With r2SCAN meta-GGA, we obtain for ordered Hg$_{0.25}$Zn$_{0.75}$Se (space group I$\bar{4}$2m, no. 121) a mean electron mass of 0.10 m_e.
With r2SCAN meta-GGA, we obtain for BaRu$_{2}$H$_{7}$ (space group Cmmm, no. 65) a density of 6.13 g/cm³, an energy above competing phases of 151 meV/atom, a cohesive energy of 3.27 eV/atom and a states at Fermi level of 0.37 per eV per atom.
With the Bethe-Salpeter equation (on r2SCAN's bands), we obtain for vacancy-ordered double perovskite Rb2PdCl6 (space group Fm-3m) a binding energy of the lowest singlet exciton by the Bethe-Salpeter equation of 1.208 eV and a height of the lowest singlet exciton above the lowest triplet of 323.7 meV.
Calculations on Sc$_{2}$CF$_{2}$ (space group P$\bar{3}$m1, no. 164) with r2SCAN+D4 yield a volume of 12.3 Å³/atom.
With DFT (PBEsol), we obtain for YIr3GaSi (space group C2/m) a density of 12.95 g/cm³ and a states at Fermi level of 0.43 per eV per atom.
With DFT (PBEsol), we obtain for BaDyS$_{2}$ (space group Fd$\bar{3}$m, no. 227) (wavelength: 555, thickness: 200) a contrast of the reflectance between polarisations at 555 nm of 0 points.
Calculations on Rb2LiAlF6 (space group P-3m1) with the Bethe-Salpeter equation for an X-ray absorption spectrum (on r2SCAN's bands) yield a cross-section at the first peak of the Li K edge by the Bethe-Salpeter equation of 8.500 Mb.
Calculations on rock-salt SnSb (space group Fm$\bar{3}$m, no. 225) with r2SCAN meta-GGA yield a least plasma energy over polarisations of 8.68 eV, a share of sunlight that a flat surface absorbs of 16 %, a plasmonic quality −ε1/ε2 at 250 nm of 0.24, a reflectance at 250 nm of 25 %, a transmittance of daylight through a film 10 nm thick of 14 % and a contrast of the reflectance between polarisations at 250 nm of 0 points.
With r2SCAN+rVV10, we obtain for Na$_{2}$Sr$_{2}$N (space group P$\bar{3}$m1, no. 164) (wavelength: 633, thickness: 10) a least plasma energy over polarisations of 1.06 eV, a width of the clear window above the lowest plasmon of 0.00 eV, a reflectance at 633 nm of 55 %, a plasmonic quality −ε1/ε2 at 633 nm of 1.19, a lightness L* of 75 and a redness a* of 2.
Calculations on Mg$_{2}$Pd$_{2}$Sn (space group R$\bar{3}$m, no. 166) with r2SCAN, from the optical spectrum yield a plasma energy of the free electrons of 6.78 eV.
With r2SCAN+rVV10, we obtain for Rb$_{2}$H$_{2}$TeSe (space group Pm, no. 6) a volume of 27.1 Å³/atom.
Calculations on Te$_{7}$O$_{12}$F$_{4}$ (space group C2, no. 5) with r2SCAN+rVV10 yield an energy of formation of -1.36 eV/atom.
Calculations on YNiPt$_{4}$ (space group P$\bar{6}$m2, no. 187) with r2SCAN meta-GGA yield a volume of 17.2 Å³/atom.
With r2SCAN, from the optical spectrum, we obtain for YPdIn2 (space group Cmcm) a plasma energy of the free electrons of 3.85 eV.
With DFT (PBEsol), we obtain for CaTaN$_{2}$ (space group P6$_{3}$/mmc, no. 194) (wavelength: 555, thickness: 200) a contrast of the reflectance between polarisations at 555 nm of 8 points.
Calculations on KNa5H4F2 (space group C2/m) with r2SCAN+rVV10 yield a net moment of 0.00 μB/atom.